Simulation summary

CuPt-ordered InGaP2 in R3m by HSE06+SOC → σ_a/τ (undoped, 900 K) 0.00063 ×10¹⁸ per Ω m s, conductivity-to-relaxation-time ratio (undoped, c direction, 900 K) 0.00029 ×10¹⁸ per Ω m s
Ag2CuSbSe4 in I-42m, No. 121 by r2SCAN+SOC (remark: The undoped crystal's own electrons and holes change the coefficient by 10 μV/K or more up to 10²⁰ per cm³ at 300 K, up to 10²¹ at 600 K and up to 10²¹ at 900 K, and the second set's often at heavier doping and lower temperature too. Those values hang on the overlap, and on giving electrons and holes the same relaxation time. r2SCAN can close a real gap) → σ_a/τ (undoped, 300 K) 21 ×10¹⁸ per Ω m s, σ_a/τ (undoped, 600 K) 25 ×10¹⁸ per Ω m s, σ_a/τ (undoped, 900 K) 31 ×10¹⁸ per Ω m s, conductivity-to-relaxation-time ratio (undoped, c direction, 300 K) 14 ×10¹⁸ per Ω m s, conductivity-to-relaxation-time ratio (undoped, c direction, 600 K) 15 ×10¹⁸ per Ω m s, conductivity-to-relaxation-time ratio (undoped, c direction, 900 K) 18 ×10¹⁸ per Ω m s